Computed values

| Formula | Symmetry | Method | Result |
|---|---|---|---|
| Na₂FeSn(PO₄)₃ | #5 | r2SCAN+U | electrons per atom (filled shells, Fe 3d) 5.6; band centre from the valence band top (filled shells, Fe 3d) -5.74 eV; electrons per atom (filled shells, Sn 5s) 0.6; band centre from the valence band top (filled shells, Sn 5s) -8.51 eV; electrons per atom (filled shells, Sn 5p) 0.9; band centre from the valence band top (filled shells, Sn 5p) -5.94 eV |
| KPu(PO₄)₂ | #12 | r2SCAN+U | electrons per atom (filled shells, P 3p) 1.0; band centre from the valence band top (filled shells, P 3p) -4.87 eV; electrons per atom (filled shells, O 2p) 4.9; band centre from the valence band top (filled shells, O 2p) -2.78 eV |
| La3Pt8Bi | R3m | r2SCAN | electrons per atom (filled shells, Bi 6s) 1.7; band centre from the Fermi level (filled shells, Bi 6s) -11.24 eV; electrons per atom (filled shells, Bi 6p) 3.1; band centre from the Fermi level (filled shells, Bi 6p) -3.53 eV |
| Ba₂MgGa | #160 | r2SCAN+rVV10 | electrons per atom (filled shells, Ba 5p) 6.0; band centre from the Fermi level (filled shells, Ba 5p) -14.35 eV; electrons per atom (filled shells, Ga 4s) 1.7; band centre from the Fermi level (filled shells, Ga 4s) -5.76 eV; electrons per atom (filled shells, Ga 4p) 3.7; band centre from the Fermi level (filled shells, Ga 4p) -1.15 eV |
| TlLaSnBr₆ | #163 | r2SCAN+rVV10 | electrons per atom (filled shells, Sn 5s) 2.0; band centre from the valence band top (filled shells, Sn 5s) -4.92 eV; electrons per atom (filled shells, Sn 5p) 1.4; electrons per atom (filled shells, Br 4p) 5.4; band centre from the valence band top (filled shells, Br 4p) -2.31 eV |
| Ac2TiN3H | Immm | r2SCAN | electrons per atom (filled shells, N 2p) 4.0; band centre from the valence band top (filled shells, N 2p) -1.94 eV; electrons per atom (filled shells, H 1s) 1.1; band centre from the valence band top (filled shells, H 1s) -5.13 eV |
| Ti₂CO | #141 | r2SCAN | electrons per atom (filled shells, Ti 3d) 2.6; band centre from the Fermi level (filled shells, Ti 3d) -3.69 eV; electrons per atom (filled shells, C 2p) 3.4; band centre from the Fermi level (filled shells, C 2p) -4.12 eV; electrons per atom (filled shells, O 2p) 5.0; band centre from the Fermi level (filled shells, O 2p) -7.18 eV |
| ScHfAl | #107 | r2SCAN | electrons per atom (filled shells, Sc 3d) 1.9; band centre from the Fermi level (filled shells, Sc 3d) -1.38 eV; electrons per atom (filled shells, Hf 5d) 3.1; band centre from the Fermi level (filled shells, Hf 5d) -1.66 eV; electrons per atom (filled shells, Al 3p) 2.4; band centre from the Fermi level (filled shells, Al 3p) -2.75 eV |
| Ca₄PCl₅ | #12 | r2SCAN+rVV10 | electrons per atom (filled shells, P 3p) 5.1; band centre from the valence band top (filled shells, P 3p) -0.87 eV; electrons per atom (filled shells, Cl 3p) 5.8; band centre from the valence band top (filled shells, Cl 3p) -4.28 eV |
| Ca₈Ir₂Cu | #8 | r2SCAN | electrons per atom (filled shells, Ir 5d) 8.9; band centre from the Fermi level (filled shells, Ir 5d) -1.93 eV; electrons per atom (filled shells, Cu 3d) 9.9; band centre from the Fermi level (filled shells, Cu 3d) -2.66 eV |
| Zr₂Pd₄ZnAl | #164 | r2SCAN | electrons per atom (filled shells, Zr 4d) 2.9; band centre from the Fermi level (filled shells, Zr 4d) -2.50 eV; electrons per atom (filled shells, Pd 4d) 9.3; band centre from the Fermi level (filled shells, Pd 4d) -3.79 eV; electrons per atom (filled shells, Zn 3d) 10; band centre from the Fermi level (filled shells, Zn 3d) -7.39 eV |
| Y₂PtAg₃ | #25 | r2SCAN | electrons per atom (filled shells, Y 4d) 2.0; band centre from the Fermi level (filled shells, Y 4d) -2.40 eV; electrons per atom (filled shells, Pt 5d) 9.1; band centre from the Fermi level (filled shells, Pt 5d) -3.06 eV; electrons per atom (filled shells, Ag 4d) 9.8; band centre from the Fermi level (filled shells, Ag 4d) -5.06 eV |
| Ti2Ru5AlB2 | P4/mbm | r2SCAN | electrons per atom (filled shells, Ti 3d) 2.7; band centre from the Fermi level (filled shells, Ti 3d) -1.99 eV; electrons per atom (filled shells, Ru 4d) 7.3; band centre from the Fermi level (filled shells, Ru 4d) -2.65 eV; electrons per atom (filled shells, Al 3p) 2.2; band centre from the Fermi level (filled shells, Al 3p) -3.24 eV |
| Ca3Pd8Au | R3m | r2SCAN | electrons per atom (filled shells, Pd 4d) 9.5; band centre from the Fermi level (filled shells, Pd 4d) -2.63 eV; electrons per atom (filled shells, Au 5d) 9.8; band centre from the Fermi level (filled shells, Au 5d) -3.76 eV |
| NpOs₂Si₂ | #139 | r2SCAN | electrons per atom (filled shells, Np 6d) 2.5; band centre from the Fermi level (filled shells, Np 6d) -3.31 eV; electrons per atom (filled shells, Np 5f) 4.0; band centre from the Fermi level (filled shells, Np 5f) -0.97 eV; electrons per atom (filled shells, Os 5d) 7.2; band centre from the Fermi level (filled shells, Os 5d) -2.83 eV |
| La₄ZnSi₃ | #25 | r2SCAN | electrons per atom (filled shells, Si 3p) 2.9; band centre from the Fermi level (filled shells, Si 3p) -2.37 eV |
| BiPtTe | #31 | r2SCAN+rVV10 | electrons per atom (filled shells, Te 5s) 1.9; band centre from the Fermi level (filled shells, Te 5s) -12.11 eV; electrons per atom (filled shells, Te 5p) 4.2; band centre from the Fermi level (filled shells, Te 5p) -3.95 eV |
| Ce₂PaO₄Se | #123 | r2SCAN+U | electrons per atom (filled shells, Ce 5d) 1.3; band centre from the Fermi level (filled shells, Ce 5d) -5.59 eV; electrons per atom (filled shells, Ce 4f) 1.2; band centre from the Fermi level (filled shells, Ce 4f) -1.63 eV; electrons per atom (filled shells, Pa 6d) 1.4; band centre from the Fermi level (filled shells, Pa 6d) -6.62 eV |
| CoNi₂ | #12 | r2SCAN | electrons per atom (filled shells, Co 3d) 7.7; band centre from the Fermi level (filled shells, Co 3d) -3.07 eV; electrons per atom (filled shells, Ni 3d) 8.8; band centre from the Fermi level (filled shells, Ni 3d) -2.29 eV |
| Na₂Pb₃UTe₆ | #12 | r2SCAN+rVV10 | electrons per atom (filled shells, Pb 6s) 2.0; band centre from the valence band top (filled shells, Pb 6s) -7.58 eV; electrons per atom (filled shells, Pb 6p) 1.7; electrons per atom (filled shells, U 6d) 2.4; electrons per atom (filled shells, U 5f) 2.9; band centre from the valence band top (filled shells, U 5f) -0.73 eV |
| CsInF₄ | #57 | r2SCAN | electrons per atom (filled shells, Cs 5p) 5.9; band centre from the valence band top (filled shells, Cs 5p) -4.07 eV; electrons per atom (filled shells, In 5s) 0.4; band centre from the valence band top (filled shells, In 5s) -3.99 eV; electrons per atom (filled shells, In 5p) 0.5; band centre from the valence band top (filled shells, In 5p) -2.43 eV |
| Hf7Sb2As2 | Imm2 | r2SCAN | electrons per atom (filled shells, Hf 5d) 3.2; band centre from the Fermi level (filled shells, Hf 5d) -2.07 eV; electrons per atom (filled shells, Sb 5s) 1.4; band centre from the Fermi level (filled shells, Sb 5s) -10.26 eV; electrons per atom (filled shells, Sb 5p) 3.6; band centre from the Fermi level (filled shells, Sb 5p) -3.56 eV |
| Y₃MnAl₃Si₂ | #189 | r2SCAN | electrons per atom (filled shells, Si 3p) 3.0; band centre from the Fermi level (filled shells, Si 3p) -2.90 eV |
| ScIrPtZn | #216 | r2SCAN | electrons per atom (filled shells, Zn 3d) 10; band centre from the Fermi level (filled shells, Zn 3d) -7.43 eV |
| La₂Pt₃ZnAl₄ | #115 | r2SCAN | electrons per atom (filled shells, La 5d) 2.2; band centre from the Fermi level (filled shells, La 5d) -2.43 eV; electrons per atom (filled shells, La 4f) 0.2; band centre from the Fermi level (filled shells, La 4f) -1.89 eV; electrons per atom (filled shells, Pt 5d) 9.0; band centre from the Fermi level (filled shells, Pt 5d) -3.69 eV |
| Y₃Rh₃Ga | #63 | r2SCAN | electrons per atom (filled shells, Y 4d) 1.9; band centre from the Fermi level (filled shells, Y 4d) -2.32 eV; electrons per atom (filled shells, Rh 4d) 8.4; band centre from the Fermi level (filled shells, Rh 4d) -2.52 eV; electrons per atom (filled shells, Ga 4s) 1.2; band centre from the Fermi level (filled shells, Ga 4s) -7.08 eV |
| SrPdCuZn | R3m | r2SCAN | electrons per atom (filled shells, Pd 4d) 9.6; band centre from the Fermi level (filled shells, Pd 4d) -3.10 eV; electrons per atom (filled shells, Cu 3d) 9.8; band centre from the Fermi level (filled shells, Cu 3d) -2.92 eV; electrons per atom (filled shells, Zn 3d) 10; band centre from the Fermi level (filled shells, Zn 3d) -7.33 eV |
| TaNi₂Ru | #139 | r2SCAN | electrons per atom (filled shells, Ta 5d) 4.0; band centre from the Fermi level (filled shells, Ta 5d) -3.33 eV; electrons per atom (filled shells, Ni 3d) 8.7; band centre from the Fermi level (filled shells, Ni 3d) -2.28 eV; electrons per atom (filled shells, Ru 4d) 7.4; band centre from the Fermi level (filled shells, Ru 4d) -3.00 eV |
| C₂₂H₂₂I₈N₄S₄ | #2 | r2SCAN+rVV10 | electrons per atom (filled shells, C 2p) 2.7; band centre from the valence band top (filled shells, C 2p) -5.40 eV; electrons per atom (filled shells, H 1s) 0.6; band centre from the valence band top (filled shells, H 1s) -6.36 eV; electrons per atom (filled shells, N 2p) 3.3; band centre from the valence band top (filled shells, N 2p) -5.55 eV |
| Y3Ru2Ga4 | C2/m | r2SCAN | electrons per atom (filled shells, Y 4d) 2.0; band centre from the Fermi level (filled shells, Y 4d) -1.94 eV; electrons per atom (filled shells, Ru 4d) 7.4; band centre from the Fermi level (filled shells, Ru 4d) -1.92 eV; electrons per atom (filled shells, Ga 4s) 1.1; band centre from the Fermi level (filled shells, Ga 4s) -6.66 eV |
| LaCoIr₂Al₄ | #166 | r2SCAN | electrons per atom (filled shells, La 5d) 2.2; band centre from the Fermi level (filled shells, La 5d) -1.74 eV; electrons per atom (filled shells, La 4f) 0.1; band centre from the Fermi level (filled shells, La 4f) -1.41 eV; electrons per atom (filled shells, Co 3d) 8.1; band centre from the Fermi level (filled shells, Co 3d) -1.73 eV |
| Sr3PdIn3Sn2 | P-62m | r2SCAN | electrons per atom (filled shells, Sn 5s) 1.5; band centre from the Fermi level (filled shells, Sn 5s) -7.07 eV; electrons per atom (filled shells, Sn 5p) 3.4; band centre from the Fermi level (filled shells, Sn 5p) -1.70 eV |